the F-doped Σ9 (114)[1-10] symmetric tilt grain boundary in bcc W (interstitial, 2.35 solute atoms/nm²) was studied in PBEsol with spin–orbit coupling + Landauer transport (remark: the same calculation in r2SCAN missed its lab check on pure metals' clean boundaries; the functionals differ widely on the added resistance; may not be converged), where its excess specific resistance relative to the clean boundary equals 0.23 fΩ m², its RA product equals 1.83 fΩ m², its mean electron reflection probability equals 59.6 % and its Landauer conductance per unit area equals 0.3260 ×10¹⁵ S/m².